{"formula": "polar o-HfO2 co-doped on the cation sublattice with Ca (3.12%) and W (3.12%)", "case": "zero stress, single Hf30CaWO64 SQS, single domain, axis 1 ∥ long axis, axis 3 ∥ P (fluorite reference)", "xc": "DFT (PBEsol)", "remark": "not checked against measurements", "piezoelectric modulus e33 [C m⁻²]": -1.36, "piezoelectric modulus e31 [C m⁻²]": -1.84, "piezoelectric modulus e32 [C m⁻²]": -1.44, "piezoelectric modulus e15 [C m⁻²]": -0.26, "piezoelectric modulus e24 [C m⁻²]": 0.68}
{"formula": "clean GaN(10-10) surface", "case": "ordered monolayer of the sulfonic acid C4H10O3S (R-SO3H → RSO3* + H*, R = butyl, H* on a surface anion)", "xc": "optB88-vdW on rev-vdW-DF2 geometries", "remark": "not checked against measurements; a small difference, which magnifies errors", "ΔE_rxn per additional molecule for a coverage change from 2.43 to 3.04 nm⁻² (exothermic if negative) [eV]": -4.8, "ΔE_rxn per additional molecule for a coverage change from 3.04 to 4.06 nm⁻² (exothermic if negative) [eV]": -2.8}
{"formula": "luzonite Ga3AlAs4", "sg": "P-43m", "case": "interstitial Pd, an ordered alloy, with the pure elements as reservoirs", "xc": "r2SCAN with HSE06 band edges", "remark": "a lower state may be missing; not checked against measurements", "formation energy for E_F in the middle of the band gap [eV]": 1.19, "most stable charge state with the Fermi level at midgap [e]": 0.00}
{"formula": "HCOO adsorbed on Ru(0001) precovered with 1.3 (Cp) per nm²", "case": "1.59 nm² cell", "xc": "r2SCAN+rVV10//rev-vdW-DF2", "remark": "the same calculation in rev-vdW-DF2 missed its lab check on clean surfaces", "energy of formation from H2O(g), CH4(g) and H2(g) [eV]": 0.56}